Computed values

bare Ru(0001), reaction [C5H14NSi]* + HfCp(OMe)3 → OMe* + [C5H14NSi]Hf(C5H5)(OMe)2* (HfCp(OMe)3 = (cyclopentadienyl)trimethoxohafnium) at a full inhibitor layer of (dimethylamino)trimethylsilane (bound by SiMe3(NMe2) → SiC5H14N* + ½ H2; 1.9 per nm²), 1.57 nm² cell by r2SCAN+rVV10 (remark: not checked against measurements; an unconfirmed saddle) → TS energy relative to separated reactants 1.43 eV, ΔE‡ (from the adsorbed state) 1.82 eV
TiN(111), with a full layer of O in the places of the next N, and H on one O in three, reaction O-H* + MoO2Br2 → O-MoO2Br* + HBr, 0.93 nm² cell by rev-vdW-DF2//r2SCAN+rVV10 (remark: r2SCAN+rVV10 missed its lab check on barriers; the path was followed in a higher electronic state) → TS energy relative to separated reactants -0.08 eV
hydrogenated amorphous silicon carbide (a-SiC:H, 42 at.% H, Si₄₀C₄₄H₆₀ cell), reaction Si-Si + HF → Si-F + H-Si of one molecule with one Si-Si bond, mean of representative bonds, n = 3 by rev-vdW-DF2 on r2SCAN+rVV10 geometries (remark: barely checked against measurements; the glass is a bond-switching model; probably about 0.2 eV too low, to judge by coupled cluster on molecules; many such bonds gave no path; at some sites the attacked bond doesn't fully break) → barrier height ΔE‡ relative to the infinitely separated molecule and glass 1.62 eV, reaction barrier measured from the molecule's most stable state beside the bond 1.99 eV
bare W(110) surface, reaction Mo(cht)(CO)3 → C10H7MoO3* + H* (by C-H scission; Mo(cht)(CO)3 = tricarbonyl(cycloheptatriene)molybdenum) at a full inhibitor layer of bis(dimethylamino)dimethylsilane (bound by SiMe2(NMe2)2 → SiC4H12N* + C2H6N*; 1.3 per nm²), less one molecule per cell,, slab cell with a surface area of 1.48 nm² by optB88-vdW//r2SCAN+rVV10 (remark: not checked against measurements) → TS energy relative to separated reactants -3.60 eV, ΔE‡ (from the adsorbed state) 0.72 eV, ΔE_TS, inhibited minus uninhibited surface, each at its best site 1.11 eV, ΔE_rxn (separated reactants → adsorbed products) -4.48 eV
amorphous Al2O3 with 7.2 OH per nm², reaction [C6H6N]* + Mo(MeCp)(CO)2(NO) → [C6H6N]Mo(MeCp)(CO)(NO)* + CO (Mo(MeCp)(CO)2(NO) = dicarbonyl(methylcyclopentadienyl)(nitrosyl)molybdenum) at a full inhibitor layer of aniline (bound by aniline + OH* → C6H6N* + H2O; 4.5 per nm²), 1.11 nm² cell by HSE06-D3(BJ)//r2SCAN+rVV10 (remark: not checked against measurements; from a constrained structure, not a true saddle; one patch of a glass that a learned potential made; the slab has a lower form) → TS energy relative to separated reactants 4.28 eV, ΔE‡ (from the adsorbed state) 4.92 eV
Si(100)-(2×1) with H-Si-Si-H surface dimers (one H per dimer atom), reaction Si-H* + Hf(NMe2)4 → Si-Hf(NMe2)3* + HNMe2 (Hf(NMe2)4 = tetrakis(dimethylamido)hafnium) at a full inhibitor layer of butylphosphonic acid (bound by BuPO3H2 + H* → PC4H10O3* + H2; 5.1 per nm²), slab cell with a surface area of 1.18 nm² by rev-vdW-DF2//r2SCAN+rVV10 (remark: not checked against measurements; a surface atom is drawn up, over an unknown barrier; from a constrained structure, not a true saddle; its electronic state is in doubt; other bonds change too) → TS energy relative to separated reactants 5.53 eV, ΔE‡ (from the adsorbed state) 6.14 eV
clean Si(001) 2×1, reaction AsH3(g) → AsH2* + H* (dissociative adsorption; AsH2 goes to the Ga atom and H to the Si atom) at the two atoms of one dimer (bare Si and bare Ga), lateral cell area of 2.36 nm² by rev-vdW-DF2//r2SCAN+rVV10 (remark: r2SCAN+rVV10 missed its lab check on barriers; a lower path may exist) → transition state energy with respect to the isolated reactants 0.06 eV, barrier for the reverse reaction 1.65 eV
amorphous HfO2 with 6.7 OH per nm², reaction O-H* + HfCp(NMe2)3 → O-Hf(C5H5)(NMe2)2* + HNMe2 (HfCp(NMe2)3 = (cyclopentadienyl)tris(dimethylamido)hafnium) at a full inhibitor layer of acetic acid (bound by AcOH + OH* → C2H3O2* + H2O; 6.7 per nm²), less one molecule per cell,, 1.19 nm² cell by optB88-vdW//r2SCAN+rVV10 (remark: not checked against measurements; a surface atom is drawn up, over an unknown barrier; from a constrained structure, not a true saddle; one patch of a glass that a learned potential made; the top may be a constrained point on the way into the layer) → TS energy relative to separated reactants 1.50 eV, ΔE_TS, inhibited minus uninhibited surface, each at its best site 3.23 eV
a-SiO₂ with an OH site density of 4.1 sites/nm², reaction O-[C4H12NSi]* + Ta(NMe2)5 → O-Ta(NMe2)4* + [C4H12NSi]NMe2 (Ta(NMe2)5 = pentakis(dimethylamido)tantalum) at a full inhibitor layer of bis(dimethylamino)dimethylsilane (bound by SiMe2(NMe2)2 + H* → SiC4H12N* + C2H7N; 2.1 per nm²), slab cell with a surface area of 1.45 nm² by ωB97M-V//r2SCAN+rVV10 (remark: not checked against measurements; a higher saddle may lie on the way; an unconfirmed saddle; one patch of a glass that a learned potential made; the slab has a lower form) → TS energy relative to separated reactants 2.22 eV, ΔE‡ (from the adsorbed state) 3.13 eV
bare Pt(111) surface, reaction MoCp2H2 → MoH(C5H5)2* + H* (MoCp2H2 = bis(cyclopentadienyl)dihydridomolybdenum), slab cell with a surface area of 1.07 nm² by r2SCAN+rVV10 (remark: this method missed its lab check on barriers; its electronic state is in doubt) → TS energy relative to separated reactants -2.36 eV
a-TiO₂ with an OH site density of 4.1 sites/nm², reaction O-H* + Ru(tmm)(CO)3 → O-Ru(CO)3(tmm·H)* (Ru(tmm)(CO)3 = tricarbonyl(trimethylenemethane)ruthenium) at a full inhibitor layer of butanethiol (bound by BuSH + OH* → C4H9S* + H2O; 2.7 per nm²), slab cell with a surface area of 1.46 nm² by r2SCAN+rVV10 (remark: not checked against measurements; a higher saddle may lie on the way; a surface atom is drawn up, over an unknown barrier; an unconfirmed saddle; one patch of a glass that a learned potential made) → TS energy relative to separated reactants 1.03 eV, ΔE‡ (from the adsorbed state) 1.79 eV, ΔE_TS, inhibited minus uninhibited surface, each at its best site 0.74 eV
wurtzite CoO(0001) with 5.7 bridging OH per nm² (a model of native cobalt oxide), reaction [C6H6N]* + Hf(NMe2)4 → NMe2* + [C6H6N]Hf(NMe2)3 (Hf(NMe2)4 = tetrakis(dimethylamido)hafnium) at a full inhibitor layer of aniline (bound by aniline + OH* → C6H6N* + H2O; 3.6 per nm²), less one molecule per cell,, slab cell with a surface area of 1.40 nm² by optB88-vdW//r2SCAN+rVV10 (remark: not checked against measurements; a higher saddle may lie on the way; from a constrained structure, not a true saddle; the products lie above the transition state; the top may be a constrained point on the way into the layer; this method nearly closes the oxide's gap) → TS energy relative to separated reactants -0.61 eV
amorphous Si3N4 with 4.3 NH2 and 4.3 NH per nm², reaction Ru(PhEt)(Et-chd) → Ru(PhEt)* + Et-chd (Ru(PhEt)(Et-chd) = (1-ethyl-1,4-cyclohexadiene)(ethylbenzene)ruthenium) at a full inhibitor layer of acetic acid (bound by AcOH + NH2* → C2H3O2* + NH3; 4.3 per nm²), 1.16 nm² cell by r2SCAN+rVV10 (remark: not checked against measurements; from a constrained structure, not a true saddle; its edge-sharing tetrahedra may be unusually reactive; one patch of a glass that a learned potential made; the products lie above the transition state; the slab has a lower form) → TS energy relative to separated reactants 1.83 eV, ΔE_TS, inhibited minus uninhibited surface, each at its best site 0.74 eV
bare Mo(110) surface, reaction Ru(tmm)(CO)3 → Ru(tmm)(CO)2* + CO* (Ru(tmm)(CO)3 = tricarbonyl(trimethylenemethane)ruthenium), slab cell with a surface area of 1.12 nm² by optB88-vdW//r2SCAN+rVV10 (remark: r2SCAN+rVV10 missed its lab check on barriers; a lower path may exist) → TS energy relative to separated reactants -4.50 eV
hydroxylated monoclinic ZrO2(-111), with 4.5 bridging OH per nm², reaction O-H* + MoO2Cl2 → O-MoOCl2(OH)*, 1.33 nm² cell by r2SCAN+rVV10 (remark: this method missed its lab check on barriers) → TS energy relative to separated reactants -1.47 eV
vitreous MgSiO₃, reaction Mg-O + H2O → Mg-OH + H-O of one molecule with one Mg-O bond, mean of representative bonds, n = 2 by r2SCAN+rVV10 (remark: barely checked against measurements; a learned potential made the glass; probably about 0.2 eV too low, to judge by coupled cluster on molecules; the search is unsure in glasses with a metal; many such bonds gave no path; the molecule may have easier ways to react; at some sites the attacked bond doesn't fully break; at some sites the product is barely a minimum) → barrier height ΔE‡ relative to the infinitely separated molecule and glass 0.64 eV
hydrogenated amorphous silicon carbonitride (SiCN:H) with 39% H (modelled as Si36N22C28H54), reaction Si-H + HF → Si-F + H2 of one molecule with one Si-H bond, at one 1.5 Å bond picked as typical, with the attacked Si bonded to 1 H, 1 N and 2 C, and the leaving H to 1 Si by PBE0-D3(BJ) on r2SCAN+rVV10 geometries (remark: barely checked against measurements; the glass is a bond-switching model; probably about 0.2 eV too low, to judge by coupled cluster on molecules) → barrier height ΔE‡ relative to the infinitely separated molecule and glass 1.22 eV, reaction barrier measured from the molecule's most stable state beside the bond 1.52 eV
methyl-terminated OSG (SiCOH) with Me/Si = 1.0 (Si₂₂C₂₂O₃₃H₆₆ cell), reaction Si-O + NH3 → Si-NH2 + H-O of one molecule with one Si-O bond, mean of representative bonds, n = 3 by r2SCAN+rVV10 (remark: barely checked against measurements; the glass is a bond-switching model; probably about 0.2 eV too low, to judge by coupled cluster on molecules) → barrier height ΔE‡ relative to the infinitely separated molecule and glass 1.52 eV, reaction barrier measured from the molecule's most stable state beside the bond 1.66 eV
bare Cu(111) surface, reaction [C11H19O2]* + Ru(tmm)(CO)3 → [C11H19O2]Ru(tmm)(CO)2* + CO (Ru(tmm)(CO)3 = tricarbonyl(trimethylenemethane)ruthenium) at a full inhibitor layer of 2,2,6,6-tetramethyl-3,5-heptanedione (enol) (bound by Hthd → C11H19O2* + ½ H2; 1.3 per nm²), slab cell with a surface area of 1.48 nm² by rev-vdW-DF2//r2SCAN+rVV10 (remark: not checked against measurements; from a constrained structure, not a true saddle) → TS energy relative to separated reactants 1.68 eV, ΔE‡ (from the adsorbed state) 1.78 eV
stepped (000-1) surface of 4H-SiC (bilayer step height), all other surface sites capped by H, reaction C3H8(g) → CH(CH3)2* + H* (dissociative adsorption) at two neighbouring atoms of a step's edge (bare Si and bare Si), lateral cell area of 2.62 nm² by ωB97M-V//r2SCAN+rVV10 (remark: r2SCAN+rVV10 missed its lab check on barriers; a spin crossing wasn't calculated; a structure isn't fully relaxed; its electronic state is in doubt) → transition state energy with respect to the isolated reactants 0.44 eV
vitreous Al₃O₃N, reaction Al-O + H2O → Al-OH + H-O of one molecule with one Al-O bond, cleavage of one 1.85 Å bond selected for a low-lying TS, attacked Al coordinated to 4 O and 1 N, departing O to 3 Al at 132° and 139° relative to the cleaved bond by r2SCAN+rVV10 (remark: barely checked against measurements; a learned potential made the glass; other bonds change too; probably about 0.2 eV too low, to judge by coupled cluster on molecules; the search is unsure in glasses with a metal; a higher saddle may lie on the way) → barrier height ΔE‡ relative to the infinitely separated molecule and glass 0.02 eV
organosilica glass (SiCOH) with Si:CH3 = 3:2 (model composition Si₂₇C₁₈O₄₅H₅₄), reaction Si-O + H2S → Si-SH + H-O of one molecule with one Si-O bond, single typical site: bond length 1.62 Å, Si under attack with 4 O neighbors, departing O with 2 Si neighbors and a bond angle of 139° by r2SCAN+rVV10 (remark: barely checked against measurements; the glass is a bond-switching model; probably about 0.2 eV too low, to judge by coupled cluster on molecules) → barrier height ΔE‡ relative to the infinitely separated molecule and glass 1.82 eV, reaction barrier measured from the molecule's most stable state beside the bond 2.19 eV
amorphous SiO2 with one OH group to six Si (modelled as Si36O75H6), reaction Si-O + H2O → Si-OH + H-O of one molecule with one Si-O bond, at one 1.63 Å bond picked for a low transition state, with the attacked Si bonded to 4 O, and the leaving O to 2 Si at an angle of 138° to the bond by PBE0-D3(BJ) on r2SCAN+rVV10 geometries (remark: barely checked against measurements; the glass is a bond-switching model; probably about 0.2 eV too low, to judge by coupled cluster on molecules) → barrier height ΔE‡ relative to the infinitely separated molecule and glass 0.38 eV, reaction barrier measured from the molecule's most stable state beside the bond 0.71 eV
fluorosilicate glass (SiOF) with 7% F (modelled as Si36F8O68), reaction Si-O + H2O → Si-OH + H-O of one molecule with one Si-O bond, lowest found in a search over such bonds by PBE0-D3(BJ) on r2SCAN+rVV10 geometries (remark: barely checked against measurements; the glass is a bond-switching model; probably about 0.2 eV too low, to judge by coupled cluster on molecules) → barrier height ΔE‡ relative to the infinitely separated molecule and glass 0.55 eV